Simulation summary

## tetragonal Sr₂La₄Sb₃O₂ in I4/mmm, #139
r2SCAN+rVV10 results
average interband ε₂ between 800 and 2500 nm: 11

## monoclinic Ag₂Au₄Ga in C2/m, #12
DFT-r2SCAN results
average interband ε₂ between 800 and 2500 nm: 49